[HSE] Y3Cu2 (Cmmm), (100) surface, 6.6 Å film (remark: doubtful: it includes the strain energy of another functional's geometry): specific surface energy = 1.14 J/m²
[GGA-PBEsol] ordered Mg0.5Zn0.5Pd (Immm, no. 71): density of electronic states g(E) within roughly 0.4 eV on either side of the Fermi level = 0.234 states/eV per atom, GH = 55.56 GPa, E_VRH = 146.5 GPa, VRH Poisson's ratio = 0.318, isotropic aggregate VP = 4.901 km/s, transverse wave speed cT in a polycrystalline solid = 2.530 km/s
[r²SCAN] SrLa2HfO6 (R3, no. 146), P-for-O substitution (next to 1 Hf, 2 La and 1 Sr), sublattice concentration 1/18: ΔE_sub = 6.41 eV
[r²SCAN] Ag9Al2Sn (P4/mmm, no. 123), Fe-for-Al substitution, sublattice concentration 1/4: ΔE_sub = 1.35 eV
[HSE] perovskite gadolinium indate (001), 8.3 Å thick film: calculated Eg = 3.33 eV
[r²SCAN] L12 titanium trialuminide (Pm-3m, no. 221), Ga-for-Al substitution, sublattice concentration 1/48: cell parameter a = 3.955 Å, average bond length at the dopant site (12 nearest neighbors) = 2.798 Å, atomic volume change ΔΩ/Ω0 = -0.062 %
[HSE] In2GaAs2Sb (P-3m1, no. 164) (remark: doubtful: it includes the strain energy of another functional's geometry): formation energy = -0.03 eV/atom
[r²SCAN] Fe2Pd5Au (Pbam): density of electronic states g(E) within roughly 0.4 eV on either side of the Fermi level = 0.715 states/eV per atom, spin polarization near the Fermi level = -56.85 %, maximum atom-resolved spin moment = 3.593 μB
[HISS] Pd2GeO6, neutral O vacancy (next to 2 Ge and 1 Pd) in a sheet, 27-atom supercell: calculated widest band gap in the vicinity of the Fermi level = 2.629 eV, calculated HOMO-LUMO gap = 2.629 eV
[HSE] ordered Ba0.5Ca0.5 (P4/nmm, no. 129): density of electronic states g(E) within roughly 0.2 eV on either side of the Fermi level = 0.755 states/eV per atom, Fermi velocity averaged over the Fermi surface = 2.788 10⁵ m/s
[r²SCAN] Sr2Ti2O5 (P4/mmm, no. 123), neutral O vacancy (site 1 of 2), 36-atom supercell: density of electronic states g(E) within roughly 0.4 eV on either side of the Fermi level = 0.343 states/eV per atom
[optB88-vdW] SrCu (R-3m), (11-20) surface, 6.4 Å film: density of electronic states g(E) within roughly 0.2 eV on either side of the Fermi level = 0.626 states/eV per atom
[HSE] CaAlSiN3 (CASN) (P21, no. 4): average volume per atom = 11.7 Å^3/atom
[MS0] Nb2Co2In (100) (P4/mbm, no. 127), 10.5 Å thick film: vacuum work function = 4.08 eV
[PET-OMat-S+D3(BJ) (machine-learned potential)] AlGa5N5P (P1, no. 1): average volume per atom = 12.6 Å^3/atom
[GGA-PBEsol] Zr5Sc3Pb8 (Cm): average volume per atom = 24.1 Å^3/atom